Relaxed structures from a DFT study of Sb substituting for Si at the coincidence interface of C54 TiSi2(001) with N-terminated TiN(111)

They can include metastable forms and reference structures, such as a clean host or a free molecule. Learned potentials proposed many of the starting structures, and made any amorphous part.

A periodic cell (N76SbSi79Ti97), relaxed in r2SCAN with the first 59 atoms held:
253
Lattice="11.873 4.1324 0 2.3153 12.3972 0 0.3063 0.0938 21.0042" pbc="T T T"
Ti 1.578 0.713 17.341
Ti 7.681 5.336 17.333
Ti 9.275 7.725 17.336
Ti 6.421 7.929 17.324
Ti 3.5 8.15 17.324
Ti 5.175 10.5 17.3
Ti 6.746 12.921 17.267
Ti 6.043 2.951 17.36
Ti 3.167 3.127 17.389
Ti 10.599 5.1 17.385
Ti 4.798 5.538 17.368
Ti 1.856 5.755 17.435
Ti 12.162 7.48 17.368
Ti 10.864 10.109 17.398
Ti 7.993 10.312 17.367
Ti 2.295 10.737 17.427
Ti 12.488 12.507 17.434
Ti 9.603 12.75 17.401
Ti 11.27 15.127 17.386
N 4.554 2.164 18.408
N 10.671 6.753 18.432
N 7.794 7.007 18.414
N 2.052 7.411 18.446
N 1.678 2.338 18.463
N 6.182 4.607 18.523
N 6.521 9.55 18.486
N 5.36 12.186 18.52
N 9.073 4.479 18.644
N 9.327 9.389 18.632
N 3.772 9.729 18.599
N 10.901 11.841 18.568
N 8.017 12.063 18.587
N 9.78 14.42 18.577
N 14.333 16.489 18.624
N 12.162 9.112 18.674
N 12.675 14.261 18.685
N 3.288 4.793 19.037
N 4.884 7.175 19.005
Ti 4.228 11.303 19.947
Si 6.691 12.444 19.869
Si 4.202 8.616 19.964
Ti 9.151 11.1 19.983
Si 9.044 5.598 20.117
Ti 6.818 7.095 20.14
Ti 11.35 15.359 20.13
Si 1.913 1.937 20.195
Ti 4.386 2.995 20.168
Si 6.701 4.378 20.225
Si 4.327 5.831 20.167
Ti 11.506 7.205 20.189
Si 9.211 8.439 20.199
Si 6.61 9.917 20.213
Si 9.079 14.273 20.209
Si 11.72 4.642 20.271
Ti 1.909 7.104 20.342
Si 11.635 9.757 20.302
Si 11.436 12.152 20.262
Si 13.279 13.705 20.264
Si 2.072 4.324 20.4
Ti 2.775 9.029 1.195
Ti 7.576 9.033 1.246
Si 2.754 11.765 1.245
Si 7.542 11.773 1.207
Ti 5.224 13.214 1.161
Ti 9.965 4.919 1.282
Ti 5.218 4.962 1.294
Si 7.668 6.303 1.33
Si 5.185 7.681 1.297
Si 9.967 10.398 1.346
Si 5.193 10.539 1.261
Ti 9.924 13.162 1.265
Si 12.328 14.648 1.335
Si 5.254 2.197 1.369
Si 0.541 2.253 1.407
Si 7.538 3.503 1.354
Si 2.882 3.568 1.382
Si 2.915 6.305 1.363
Si 9.93 7.625 1.39
Ti 12.383 9.062 1.46
Si 12.265 11.73 1.503
Si 2.815 10.485 3.339
Ti 0.476 0.775 3.419
Si 2.855 2.161 3.385
Si 5.199 3.504 3.443
Si 7.646 7.596 3.393
Ti 5.198 9.09 3.376
Si 7.627 10.456 3.378
Si 5.154 11.818 3.369
Ti 7.561 13.158 3.421
Si 9.89 3.533 3.48
Ti 2.834 4.931 3.492
Ti 7.585 4.902 3.479
Si 9.996 6.31 3.496
Si 5.236 6.354 3.475
Si 12.271 7.646 3.549
Si 2.796 7.664 3.463
Ti 9.97 9.034 3.508
Si 9.931 11.75 3.48
Ti 12.303 13.217 3.488
Si 9.957 14.571 3.473
Si 12.374 10.47 3.58
Si 6.526 8.24 5.382
Si 3.86 9.843 5.427
Si 3.958 1.501 5.483
Si 11.121 5.437 5.55
Ti 6.377 11.074 5.526
Si 4.061 12.54 5.486
Ti 1.631 2.793 5.611
Si 4.024 4.098 5.562
Si 8.797 4.231 5.639
Si 1.567 5.43 5.609
Si 6.289 5.457 5.567
Si 1.772 8.559 5.556
Si 8.742 9.774 5.585
Si 8.771 12.486 5.594
Si 11.075 13.842 5.649
Ti 13.487 15.242 5.603
Ti 6.376 2.81 5.672
Ti 3.987 7.007 5.699
Ti 8.778 6.974 5.715
Si 11.15 8.463 5.696
Ti 11.141 11.063 5.74
Si 5.235 9.084 7.089
Si 1.56 7.108 7.379
Si 11.054 6.813 7.502
Si 6.565 12.61 7.51
Ti 6.293 6.849 7.607
Si 7.939 8.703 7.641
Si 11.255 4.16 7.737
Si 3.739 5.107 7.715
Ti 4.103 11.34 7.679
Si 4.682 2.8 7.816
Ti 8.737 11.065 7.794
Si 11.07 12.584 7.784
Si 8.861 13.73 7.84
Ti 11.124 15.247 7.829
Si 2.276 1.585 7.906
Si 1.517 3.97 7.863
Si 6.634 4.33 7.873
Si 8.727 5.515 7.865
Si 13.416 14.038 7.883
Si 11.394 10.21 8.316
Si 6.368 10.554 8.454
Sb 3.92 7.586 8.777
Si 9.703 8.898 9.402
Si 7.971 7.019 9.54
Si 3.304 9.924 9.528
Ti 1.848 5.796 9.804
Ti 3.182 3.14 9.948
Ti 12.524 12.55 9.938
Ti 6.111 2.907 10.042
Ti 10.463 5.116 9.954
Ti 4.98 5.524 10.018
Ti 12.081 7.587 9.977
Si 3.942 12.398 9.963
Ti 9.698 12.667 10.018
Si 7.963 10.473 10.297
Si 11.334 15.138 10.284
N 12.03 4.227 11.016
N 3.326 4.845 11.047
N 4.573 2.236 11.127
N 1.67 2.489 11.132
N 10.679 6.735 11.137
N 1.974 7.417 11.126
N 9.297 9.458 11.085
N 9.119 4.287 11.211
N 6.233 4.563 11.19
N 4.956 7.144 11.249
N 12.301 9.156 11.155
N 6.636 9.682 11.163
N 3.607 9.82 11.225
N 11.039 11.836 11.198
N 8.176 11.961 11.205
N 5.164 12.246 11.201
N 12.562 14.203 11.212
N 9.849 14.399 11.181
N 7.839 6.988 11.253
Ti 5.079 8.829 12.196
Ti 3.076 1.542 12.31
Ti 9.247 6.034 12.341
Ti 3.356 6.507 12.302
Ti 10.798 8.423 12.335
Ti 2.126 9.052 12.343
Ti 12.341 10.808 12.321
Ti 6.561 11.358 12.345
Ti 8.211 13.67 12.349
Ti 7.547 3.69 12.432
Ti 4.667 3.911 12.426
Ti 1.85 4.133 12.372
Ti 12.127 5.872 12.359
Ti 6.321 6.225 12.364
Ti 7.9 8.627 12.415
Ti 9.595 11.066 12.44
Ti 3.729 11.486 12.431
Ti 11.118 13.438 12.504
Ti 12.847 15.815 12.454
N 1.569 0.774 13.634
N 6.063 2.94 13.636
N 3.167 3.166 13.637
N 10.6 5.108 13.621
N 4.787 5.546 13.637
N 1.908 5.775 13.634
N 12.183 7.529 13.607
N 9.307 7.711 13.619
N 6.401 7.93 13.594
N 3.529 8.143 13.578
N 8.028 10.332 13.618
N 5.144 10.528 13.581
N 6.741 12.963 13.62
N 7.71 5.32 13.652
N 10.908 10.09 13.66
N 2.272 10.72 13.658
N 12.519 12.484 13.651
N 9.624 12.726 13.662
N 11.29 15.119 13.684
Ti 4.558 2.233 14.848
Ti 4.916 7.202 14.83
Ti 6.516 9.606 14.847
Ti 3.648 9.818 14.845
Ti 5.246 12.212 14.843
Ti 1.675 2.437 14.879
Ti 11.935 4.154 14.916
Ti 9.09 4.373 14.895
Ti 6.183 4.596 14.934
Ti 3.299 4.828 14.907
Ti 10.669 6.768 14.867
Ti 7.787 6.979 14.852
Ti 2.026 7.403 14.92
Ti 12.284 9.173 14.881
Ti 9.411 9.386 14.891
Ti 11.027 11.774 14.944
Ti 8.153 11.978 14.857
Ti 12.671 14.165 14.917
Ti 9.771 14.395 14.896
N 3.055 1.498 16.085
N 7.577 3.651 16.129
N 4.665 3.887 16.134
N 1.794 4.101 16.137
N 12.069 5.82 16.116
N 9.19 6.045 16.125
N 6.273 6.258 16.113
N 3.404 6.473 16.145
N 10.791 8.453 16.119
N 7.889 8.655 16.081
N 5.024 8.848 16.071
N 2.142 9.075 16.15
N 6.642 11.256 16.054
N 3.774 11.46 16.12
N 8.26 13.677 16.09
N 12.397 10.828 16.176
N 9.502 11.06 16.151
N 11.136 13.454 16.16
N 12.779 15.819 16.162

A periodic cell (N76Si80Ti97), relaxed in r2SCAN with the first 59 atoms held:
253
Lattice="11.873 4.1324 0 2.3153 12.3972 0 0.3063 0.0938 21.0042" pbc="T T T"
Ti 1.578 0.713 17.341
Ti 7.681 5.336 17.333
Ti 9.275 7.725 17.336
Ti 6.421 7.929 17.324
Ti 3.5 8.15 17.324
Ti 5.175 10.5 17.3
Ti 6.746 12.921 17.267
Ti 6.043 2.951 17.36
Ti 3.167 3.127 17.389
Ti 10.599 5.1 17.385
Ti 4.798 5.538 17.368
Ti 1.856 5.755 17.435
Ti 12.162 7.48 17.368
Ti 10.864 10.109 17.398
Ti 7.993 10.312 17.367
Ti 2.295 10.737 17.427
Ti 12.488 12.507 17.434
Ti 9.603 12.75 17.401
Ti 11.27 15.127 17.386
N 4.554 2.164 18.408
N 10.671 6.753 18.432
N 7.794 7.007 18.414
N 2.052 7.411 18.446
N 1.678 2.338 18.463
N 6.182 4.607 18.523
N 6.521 9.55 18.486
N 5.36 12.186 18.52
N 9.073 4.479 18.644
N 9.327 9.389 18.632
N 3.772 9.729 18.599
N 10.901 11.841 18.568
N 8.017 12.063 18.587
N 9.78 14.42 18.577
N 14.333 16.489 18.624
N 12.162 9.112 18.674
N 12.675 14.261 18.685
N 3.288 4.793 19.037
N 4.884 7.175 19.005
Ti 4.228 11.303 19.947
Si 6.691 12.444 19.869
Si 4.202 8.616 19.964
Ti 9.151 11.1 19.983
Si 9.044 5.598 20.117
Ti 6.818 7.095 20.14
Ti 11.35 15.359 20.13
Si 1.913 1.937 20.195
Ti 4.386 2.995 20.168
Si 6.701 4.378 20.225
Si 4.327 5.831 20.167
Ti 11.506 7.205 20.189
Si 9.211 8.439 20.199
Si 6.61 9.917 20.213
Si 9.079 14.273 20.209
Si 11.72 4.642 20.271
Ti 1.909 7.104 20.342
Si 11.635 9.757 20.302
Si 11.436 12.152 20.262
Si 13.279 13.705 20.264
Si 2.072 4.324 20.4
Ti 2.775 9.03 1.197
Si 7.541 11.778 1.212
Ti 5.224 13.219 1.164
Ti 9.963 4.923 1.284
Ti 5.216 4.964 1.298
Si 5.181 7.681 1.301
Ti 7.572 9.033 1.252
Si 9.965 10.399 1.347
Si 5.193 10.541 1.263
Si 2.753 11.765 1.25
Ti 9.923 13.166 1.267
Si 12.326 14.651 1.336
Si 5.257 2.205 1.377
Si 0.541 2.253 1.41
Si 7.536 3.513 1.36
Si 2.877 3.565 1.388
Si 2.913 6.305 1.366
Si 7.67 6.329 1.362
Si 9.928 7.627 1.392
Ti 12.382 9.063 1.462
Si 12.264 11.734 1.502
Si 2.814 10.477 3.348
Ti 0.471 0.777 3.425
Si 2.866 2.164 3.406
Ti 5.204 9.093 3.385
Si 7.629 10.46 3.371
Si 5.149 11.828 3.362
Ti 7.556 13.167 3.432
Si 5.191 3.513 3.459
Si 9.886 3.539 3.479
Ti 2.83 4.931 3.498
Ti 7.575 4.912 3.495
Si 9.976 6.317 3.499
Si 5.234 6.356 3.48
Si 7.568 7.626 3.461
Si 2.793 7.669 3.468
Ti 9.96 9.035 3.506
Si 9.935 11.755 3.484
Ti 12.3 13.22 3.489
Si 9.949 14.576 3.477
Si 12.268 7.644 3.552
Si 12.372 10.474 3.576
Si 3.909 9.852 5.428
Si 3.956 1.468 5.531
Si 6.449 8.364 5.514
Ti 6.38 11.106 5.5
Si 4.052 12.533 5.495
Ti 1.626 2.789 5.622
Si 4.011 4.103 5.585
Si 8.789 4.235 5.643
Si 1.544 5.415 5.606
Si 11.116 5.447 5.553
Si 6.293 5.5 5.595
Si 1.772 8.576 5.568
Si 8.724 9.752 5.593
Si 8.773 12.484 5.595
Si 11.079 13.851 5.645
Ti 13.488 15.25 5.593
Ti 6.371 2.819 5.68
Ti 3.973 7 5.693
Ti 8.76 6.977 5.716
Si 11.145 8.47 5.683
Ti 11.153 11.072 5.737
Si 4.798 8.931 7.35
Si 1.754 7.07 7.376
Si 11.063 6.836 7.5
Si 6.548 12.509 7.574
Si 11.258 4.154 7.732
Si 3.8 5.237 7.715
Ti 6.205 6.898 7.664
Si 8.181 8.561 7.71
Ti 4.094 11.308 7.683
Si 4.671 2.821 7.802
Ti 8.77 11.05 7.775
Si 11.072 12.62 7.771
Si 8.834 13.716 7.837
Ti 11.124 15.252 7.827
Si 2.311 1.589 7.908
Si 1.572 4.005 7.862
Si 6.628 4.35 7.869
Si 8.752 5.52 7.865
Si 13.444 14.041 7.868
Si 6.45 10.276 8.213
Si 11.479 10.321 8.333
Si 3.845 7.437 8.843
Si 9.816 8.975 9.416
Si 3.363 9.691 9.472
Si 7.853 6.924 9.562
Ti 1.897 5.808 9.795
Ti 12.553 12.545 9.925
Ti 6.113 2.915 10.035
Ti 3.186 3.134 9.956
Ti 10.482 5.106 9.96
Ti 4.977 5.564 10.001
Ti 12.09 7.595 9.963
Si 3.928 12.287 9.966
Ti 9.701 12.662 10.012
Si 7.93 10.467 10.262
Si 11.339 15.134 10.28
N 12.031 4.207 11.022
N 3.333 4.841 11.05
N 4.577 2.235 11.121
N 1.679 2.487 11.132
N 10.687 6.728 11.13
N 1.979 7.415 11.136
N 9.29 9.459 11.069
N 9.124 4.285 11.206
N 6.233 4.569 11.184
N 4.95 7.161 11.224
N 12.31 9.156 11.153
N 6.634 9.677 11.163
N 3.62 9.805 11.2
N 11.043 11.835 11.189
N 8.17 11.954 11.183
N 5.164 12.231 11.198
N 12.565 14.198 11.205
N 9.85 14.397 11.171
N 7.849 6.985 11.263
Ti 5.081 8.827 12.18
Ti 3.078 1.532 12.302
Ti 12.139 5.867 12.347
Ti 9.256 6.029 12.344
Ti 3.359 6.506 12.298
Ti 10.8 8.414 12.333
Ti 2.135 9.055 12.336
Ti 12.341 10.804 12.314
Ti 6.568 11.351 12.34
Ti 8.211 13.668 12.341
Ti 7.55 3.689 12.426
Ti 4.672 3.912 12.417
Ti 1.85 4.132 12.369
Ti 6.316 6.223 12.361
Ti 7.905 8.631 12.407
Ti 9.589 11.062 12.428
Ti 3.733 11.473 12.433
Ti 11.12 13.434 12.498
Ti 12.848 15.808 12.453
N 1.572 0.768 13.631
N 6.064 2.938 13.63
N 3.171 3.163 13.631
N 10.606 5.104 13.619
N 7.71 5.319 13.647
N 4.788 5.546 13.632
N 1.91 5.774 13.632
N 12.185 7.525 13.603
N 9.31 7.709 13.616
N 6.403 7.93 13.59
N 3.532 8.142 13.576
N 8.03 10.33 13.613
N 5.147 10.525 13.581
N 12.52 12.482 13.646
N 6.744 12.959 13.616
N 10.909 10.089 13.652
N 2.274 10.716 13.656
N 9.625 12.723 13.656
N 11.29 15.116 13.68
Ti 4.56 2.23 14.846
Ti 7.79 6.978 14.849
Ti 4.918 7.201 14.829
Ti 6.518 9.604 14.843
Ti 3.649 9.815 14.846
Ti 5.249 12.211 14.842
Ti 1.677 2.435 14.876
Ti 11.936 4.15 14.913
Ti 9.089 4.37 14.894
Ti 6.184 4.595 14.929
Ti 3.303 4.827 14.905
Ti 10.671 6.767 14.865
Ti 2.026 7.401 14.917
Ti 12.286 9.171 14.877
Ti 9.413 9.386 14.887
Ti 11.028 11.772 14.941
Ti 8.156 11.976 14.853
Ti 12.671 14.164 14.912
Ti 9.773 14.392 14.892
N 3.056 1.498 16.083
N 7.577 3.65 16.127
N 4.666 3.886 16.132
N 1.795 4.099 16.135
N 12.071 5.818 16.114
N 9.192 6.044 16.124
N 6.274 6.257 16.111
N 3.404 6.472 16.144
N 10.792 8.452 16.117
N 7.891 8.653 16.08
N 5.026 8.848 16.071
N 2.142 9.074 16.149
N 9.503 11.06 16.15
N 6.644 11.255 16.052
N 3.775 11.46 16.119
N 8.261 13.676 16.088
N 12.397 10.826 16.174
N 11.137 13.453 16.158
N 12.778 15.819 16.16

A periodic cell (N76SbSi79Ti97), relaxed in r2SCAN with the first 59 atoms held:
253
Lattice="11.873 4.1324 0 2.3153 12.3972 0 0.3063 0.0938 21.0042" pbc="T T T"
Ti 1.578 0.713 17.341
Ti 7.681 5.336 17.333
Ti 9.275 7.725 17.336
Ti 6.421 7.929 17.324
Ti 3.5 8.15 17.324
Ti 5.175 10.5 17.3
Ti 6.746 12.921 17.267
Ti 6.043 2.951 17.36
Ti 3.167 3.127 17.389
Ti 10.599 5.1 17.385
Ti 4.798 5.538 17.368
Ti 1.856 5.755 17.435
Ti 12.162 7.48 17.368
Ti 10.864 10.109 17.398
Ti 7.993 10.312 17.367
Ti 2.295 10.737 17.427
Ti 12.488 12.507 17.434
Ti 9.603 12.75 17.401
Ti 11.27 15.127 17.386
N 4.554 2.164 18.408
N 10.671 6.753 18.432
N 7.794 7.007 18.414
N 2.052 7.411 18.446
N 1.678 2.338 18.463
N 6.182 4.607 18.523
N 6.521 9.55 18.486
N 5.36 12.186 18.52
N 9.073 4.479 18.644
N 9.327 9.389 18.632
N 3.772 9.729 18.599
N 10.901 11.841 18.568
N 8.017 12.063 18.587
N 9.78 14.42 18.577
N 14.333 16.489 18.624
N 12.162 9.112 18.674
N 12.675 14.261 18.685
N 3.288 4.793 19.037
N 4.884 7.175 19.005
Ti 4.228 11.303 19.947
Si 6.691 12.444 19.869
Si 4.202 8.616 19.964
Ti 9.151 11.1 19.983
Si 9.044 5.598 20.117
Ti 6.818 7.095 20.14
Ti 11.35 15.359 20.13
Si 1.913 1.937 20.195
Ti 4.386 2.995 20.168
Si 6.701 4.378 20.225
Si 4.327 5.831 20.167
Ti 11.506 7.205 20.189
Si 9.211 8.439 20.199
Si 6.61 9.917 20.213
Si 9.079 14.273 20.209
Si 11.72 4.642 20.271
Ti 1.909 7.104 20.342
Si 11.635 9.757 20.302
Si 11.436 12.152 20.262
Si 13.279 13.705 20.264
Si 2.072 4.324 20.4
Ti 2.788 9.055 1.193
Si 7.548 11.816 1.224
Ti 5.233 13.244 1.172
Ti 9.97 4.941 1.278
Ti 5.223 4.982 1.304
Si 5.188 7.705 1.298
Ti 7.583 9.06 1.253
Si 9.97 10.433 1.344
Si 5.207 10.57 1.269
Si 2.753 11.77 1.267
Ti 9.932 13.193 1.272
Si 12.337 14.671 1.329
Si 5.266 2.24 1.408
Si 0.549 2.259 1.411
Si 7.54 3.536 1.367
Si 2.882 3.583 1.4
Si 2.921 6.315 1.361
Si 7.675 6.353 1.364
Si 9.935 7.652 1.378
Ti 12.39 9.082 1.455
Si 12.275 11.756 1.498
Ti 0.474 0.793 3.44
Si 2.867 2.199 3.436
Si 2.803 7.693 3.426
Ti 5.213 9.111 3.393
Si 2.876 10.475 3.398
Si 7.626 10.488 3.372
Si 5.131 11.862 3.373
Si 5.147 3.56 3.509
Si 9.887 3.562 3.465
Ti 7.567 4.944 3.507
Ti 2.833 4.964 3.52
Si 9.989 6.344 3.466
Si 5.252 6.387 3.468
Si 7.575 7.67 3.453
Si 12.29 7.664 3.534
Ti 9.984 9.064 3.49
Si 9.939 11.794 3.489
Ti 7.537 13.201 3.484
Ti 12.3 13.25 3.476
Si 9.932 14.607 3.491
Si 12.389 10.496 3.572
Si 11.063 5.465 5.516
Si 6.448 8.44 5.52
Si 1.809 8.591 5.499
Si 4.016 9.813 5.525
Ti 6.407 11.222 5.486
Si 3.914 1.52 5.593
Ti 1.585 2.847 5.645
Si 8.777 4.238 5.629
Si 1.552 5.483 5.638
Si 6.302 5.594 5.632
Ti 4.025 7.108 5.64
Si 11.214 8.505 5.643
Si 8.766 9.807 5.558
Si 8.795 12.537 5.625
Si 4.07 12.573 5.551
Si 11.095 13.871 5.644
Ti 13.495 15.258 5.567
Ti 6.353 2.892 5.704
Si 3.987 4.321 5.708
Ti 8.792 6.98 5.661
Ti 11.173 11.111 5.721
Si 1.721 7.228 7.425
Si 10.928 6.918 7.451
Si 6.379 9.807 7.548
Si 8.426 8.529 7.619
Si 11.102 4.105 7.674
Ti 6.348 7.056 7.716
Ti 3.915 11.22 7.661
Si 4.575 2.898 7.766
Si 2.142 3.947 7.844
Si 8.708 5.501 7.836
Si 3.801 5.921 7.809
Ti 8.793 11.036 7.764
Si 11.059 12.611 7.77
Si 8.903 13.812 7.815
Si 13.444 13.998 7.836
Ti 11.106 15.255 7.828
Si 6.559 4.419 7.896
Si 4.329 8.64 7.869
Si 1.181 1.516 8.097
Sb 6.363 12.437 8.094
Si 11.489 10.285 8.291
Si 9.878 8.945 9.436
Si 8.078 6.959 9.553
Si 3.217 9.725 9.587
Ti 1.902 5.785 9.824
Ti 10.517 5.114 9.927
Ti 12.123 7.556 9.863
Si 5.774 8.197 9.877
Ti 12.582 12.557 9.904
Ti 6.109 2.916 10.014
Ti 3.196 3.045 10
Ti 4.981 5.529 9.999
Si 3.874 12.217 9.979
Ti 9.705 12.672 9.997
Si 7.954 10.468 10.138
Si 11.341 15.145 10.282
N 6.571 9.511 10.849
N 3.349 4.818 11.019
N 4.597 2.205 11.138
N 12.015 4.174 11.058
N 10.719 6.733 11.099
N 5.003 7.226 11.132
N 2.014 7.414 11.089
N 12.338 9.151 11.126
N 9.282 9.441 11.051
N 1.7 2.472 11.171
N 9.136 4.285 11.205
N 6.231 4.566 11.176
N 11.04 11.826 11.179
N 8.149 11.907 11.156
N 5.139 12.204 11.186
N 12.559 14.198 11.209
N 9.848 14.394 11.164
N 7.853 6.959 11.251
N 3.618 9.792 11.28
Ti 3.084 1.486 12.32
Ti 1.866 4.134 12.348
Ti 12.144 5.862 12.338
Ti 9.269 6.019 12.328
Ti 3.367 6.5 12.263
Ti 10.835 8.409 12.301
Ti 12.35 10.805 12.294
Ti 6.564 11.32 12.314
Ti 8.22 13.637 12.328
Ti 7.543 3.677 12.416
Ti 4.674 3.907 12.408
Ti 6.347 6.204 12.4
Ti 7.913 8.616 12.397
Ti 4.996 8.865 12.406
Ti 2.108 9.035 12.35
Ti 9.584 11.038 12.398
Ti 3.721 11.461 12.461
Ti 11.113 13.42 12.484
Ti 12.842 15.802 12.46
N 1.571 0.765 13.639
N 6.064 2.92 13.622
N 3.176 3.154 13.628
N 10.609 5.101 13.615
N 7.722 5.308 13.639
N 4.789 5.547 13.618
N 1.918 5.774 13.614
N 12.191 7.522 13.59
N 9.314 7.705 13.593
N 6.412 7.914 13.606
N 3.517 8.126 13.605
N 10.911 10.082 13.63
N 8.014 10.309 13.574
N 5.147 10.524 13.607
N 12.512 12.472 13.647
N 9.62 12.704 13.645
N 6.743 12.929 13.598
N 2.261 10.709 13.673
N 11.284 15.106 13.678
Ti 4.563 2.218 14.846
Ti 7.787 6.975 14.842
Ti 4.925 7.184 14.843
Ti 8.143 11.953 14.826
Ti 5.247 12.183 14.837
Ti 1.675 2.438 14.874
Ti 11.933 4.155 14.922
Ti 9.082 4.37 14.885
Ti 6.184 4.585 14.922
Ti 3.31 4.822 14.9
Ti 10.67 6.762 14.86
Ti 2.036 7.397 14.916
Ti 12.283 9.168 14.868
Ti 9.407 9.382 14.862
Ti 6.524 9.584 14.85
Ti 3.639 9.817 14.871
Ti 11.024 11.761 14.931
Ti 12.661 14.153 14.919
Ti 9.772 14.381 14.895
N 3.057 1.49 16.075
N 7.577 3.644 16.126
N 4.668 3.876 16.127
N 1.797 4.101 16.132
N 12.068 5.823 16.114
N 9.19 6.043 16.121
N 6.279 6.249 16.114
N 3.406 6.467 16.147
N 10.79 8.453 16.109
N 7.895 8.65 16.08
N 5.026 8.841 16.076
N 9.501 11.053 16.145
N 6.644 11.248 16.053
N 3.771 11.459 16.129
N 8.259 13.664 16.082
N 2.138 9.071 16.155
N 12.399 10.824 16.168
N 11.133 13.444 16.158
N 12.774 15.817 16.157
